Calculations on ZnHg₄As₂Br₄ [I4̄] (wavelength: 355, thickness: 2000, diameter: 80, bias: 5, gap: HSE06, bands: semilocal) with AMSET (on r²SCAN's bands) (remark: without piezoelectric scattering) yield a mobility of electrons in the photodiode of 35.0 cm²/(V s) and a mobility of holes in the photodiode of 0.4 cm²/(V s).